1. LuNi<sub>4</sub>As<sub>2</sub> (space group P4<sub>2</sub>/mnm): r²SCAN total magnetic moment per atom 0.0 μB/atom
2. Sc<sub>2</sub>MgC (space group R-3m): r²SCAN total magnetic moment per atom 0.0 μB/atom
3. KLaPdO3 (space group C2/m): r²SCAN total magnetic moment per atom 0.0 μB/atom
4. WTeSe (space group C2/m): r²SCAN+rVV10 total magnetic moment per atom 0.0 μB/atom
5. Hg<sub>27</sub>S<sub>26</sub>Br (space group F-43m): HSE total magnetic moment per atom 0.0 μB/atom
6. Nb<sub>36</sub>Ga<sub>17</sub>C<sub>18</sub>As (space group P-6m2): GGA-PBEsol total magnetic moment per atom 0.0 μB/atom
7. HfNCl (hafnium chloronitride) (space group R-3m): r²SCAN+D4 total magnetic moment per atom 0.0 μB/atom
8. Mg2(BO3)F (space group Pnma): r²SCAN total magnetic moment per atom 0.0 μB/atom